Simulation summary

With r²SCAN, we obtain for SrMg2As2O8 in P-1 an isochoric specific heat at 298 K of 0.569 J/(g K).
Calculations on CsSb2S4 in P-1 with HSE06 + SOC yield a undoped carriers of each sign (900 K) of 8.9e+14 per cm³.
With r²SCAN+U, we obtain for hexagonal MnLiBO3 (calculated at 300 K) a median speed (heat carriers along the best direction) of 3.6 km/s and a median lifetime (heat carriers along the best direction) of 5.6 ps.
Calculations on electrons in ScAgBaSe2S in Cmcm with HSE06 + SOC yield a Seebeck coefficient at 600 K (doping 1e+18 per cm³) of -557 μV/K, a Seebeck coefficient at 600 K (doping 1e+19 per cm³) of -361 μV/K, a Seebeck coefficient at 600 K (doping 1e+20 per cm³) of -179 μV/K and a Seebeck coefficient at 600 K (doping 1e+21 per cm³) of -63 μV/K.
With r²SCAN, we obtain for CuKO in I4/mmm an electronic permittivity of 3.68, an ionic permittivity of 2.56, a refractive index of 1.92, a birefringence of 0.208, a reflectance below the gap of 0.099 and an electronic polarisability of 6.60 Å³ per formula unit.
Calculations on Ag2BaGeSe2S2 in C2 with r²SCAN+rVV10 (remark: without LO-TO splitting) yield a top optical phonon of 379 cm-1.
Calculations on the Ca 2p core level of Cu2Ca3O5 in Immm (reference: calcium, in space group 225) with r²SCAN yield a binding energy from the valence band top of 344.69 eV, a binding energy shift of -1.51 eV, an initial state part of the shift of -3.63 eV and a screening part of the shift of 2.13 eV.
With r²SCAN, we obtain for ErSeO3F in P2_1/c a vibrational free energy (50 K) of 62 meV/atom, a vibrational free energy (100 K) of 60 meV/atom, a vibrational free energy (200 K) of 49 meV/atom, a vibrational free energy (298 K) of 30 meV/atom, a vibrational free energy (600 K) of -66 meV/atom and a vibrational free energy (1000 K) of -248 meV/atom.
With r²SCAN, we obtain for alpha-Zr2O9P2 (calculated at 300 K) a lattice thermal conductivity (a) of 4.2 W/(m K), a lattice thermal conductivity (b) of 7.0 W/(m K) and a lattice thermal conductivity (c) of 2.9 W/(m K). In the lab, Zr2O9P2 (β, Cmce) shows a thermal conductivity of 4.01 W/(m K) (ceramic, 298 K, about 96% dense).
With r²SCAN, we obtain for GdP5 in P2_1/m (calculated at 600 K) a lattice thermal conductivity within one 100 nm grain (a) of 1.8 W/(m K), a lattice thermal conductivity within one 100 nm grain (b) of 2.9 W/(m K) and a lattice thermal conductivity within one 100 nm grain (c) of 2.3 W/(m K).
With r²SCAN, we obtain for TaMg2LaN4 in Pmn2_1 (calculated at 300 K) a frequency below which heat is carried in 100 nm grains (50%) of 71 cm-1 and a frequency below which heat is carried in 100 nm grains (90%) of 254 cm-1.
With r²SCAN, we obtain for Al2Ca2SiO7 in P2_1 a rms displacement along one axis at 298 K (Ca) of 0.097 Å, a rms displacement along one axis at 298 K (Al) of 0.071 Å, a rms displacement along one axis at 298 K (Si) of 0.068 Å and a rms displacement along one axis at 298 K (O) of 0.094 Å.
With r²SCAN+rVV10, we obtain for Cd2ZrF8·6H2O in C2/c a rms displacement at 298 K (O, a) of 0.138 Å, a rms displacement at 298 K (O, b) of 0.131 Å, a rms displacement at 298 K (O, c) of 0.124 Å, a rms displacement at 298 K (H, a) of 0.179 Å, a rms displacement at 298 K (H, b) of 0.178 Å and a rms displacement at 298 K (H, c) of 0.168 Å.
With r²SCAN, we obtain for SnSiF6 in C2/c (calculated at 300 K) a cubic forces at classical thermal displacements percent of harmonic of 15, a four phonon percent of heat carrying phonons scattering of 27 and a tunnelling percent of conductivity of 29.
Calculations on BaPd(PO4)2 in C2/m with r²SCAN yield a highest polar longitudinal frequency of 1161 cm-1.
With HSE06 + SOC, we obtain for electrons in SrGe6N8 in Imm2 a Seebeck coefficient at 300 K (doping 1e+18 per cm³) of -552 μV/K, a Seebeck coefficient at 300 K (doping 1e+19 per cm³) of -354 μV/K, a Seebeck coefficient at 300 K (doping 1e+20 per cm³) of -166 μV/K and a Seebeck coefficient at 300 K (doping 1e+21 per cm³) of -56 μV/K.
Calculations on saltonseaite (MnNaK3Cl6) in R-3c with r²SCAN+U+rVV10 and HSE06 yield an electronic permittivity of 2.54, an ionic permittivity of 3.16, a refractive index of 1.59, a birefringence of 0.000, a reflectance below the gap of 0.052 and an electronic polarisability of 22.9 Å³ per formula unit.
Calculations on BaTiOF4 in Pbcm with r²SCAN yield an energy of formation of -3.91 eV/atom.
Calculations on InMoO4 in Cmmm (at 300 K) with r²SCAN+U yield a frequency below which heat is carried (50%) of 108 cm-1 and a frequency below which heat is carried (90%) of 244 cm-1.
Calculations on La3ONSe2 in C2/m (calculated at 600 K) with r²SCAN yield a frequency below which heat is carried in 100 nm grains (50%) of 58 cm-1 and a frequency below which heat is carried in 100 nm grains (90%) of 179 cm-1.
Calculations on electrons in HfSr4O6 in R-3c with HSE06 + SOC yield a highest power factor over relaxation time (300 K) of 23 ×10¹⁰ W/(m K² s), a highest power factor over relaxation time (600 K) of 37 ×10¹⁰ W/(m K² s) and a highest power factor over relaxation time (900 K) of 40 ×10¹⁰ W/(m K² s).
With r²SCAN+rVV10, we obtain for PtK2Br4 in P4/mmm (calculated at 300 K) a frequency below which heat is carried in 100 nm grains (50%) of 30 cm-1 and a frequency below which heat is carried in 100 nm grains (90%) of 97 cm-1.
With r²SCAN, we obtain for A15 IrNb3 a resistivity rise at 300 K of 0.37 % per K, a resistivity at 77 K of 4.3 μΩ cm, a resistivity of 8nm wire along best of three axes at 300 K of 43 μΩ cm, a current weighted mean free path at 300 K of 5.4 nm, a Drude lifetime at 300 K of 9.4 fs and an electronic thermal conductivity by Wiedemann Franz at 300 K of 24 W/(m K).
Calculations on γ-Si3N4 in Fd-3m with r²SCAN yield an isochoric specific heat at 298 K of 0.649 J/(g K).